Calculated properties

- H interstitial in 3:1:2 (In:Ga:Zn) amorphous In-Ga-Zn oxide, 168-atom sample no. 1: HISS (remark: a learned potential made the glass; not checked against measurements) transition level below conduction band (+1/-1, between each charge's most stable site, counting only the hydride at -1) -0.68 eV, transition level below conduction band (+1/-1, between each charge's most stable site) -0.68 eV